Sn2LiAg3H4 (C2, No. 5) by DFT (PBEsol) → mean distance from the Sn site to its 2 nearest neighbours 2.101 Å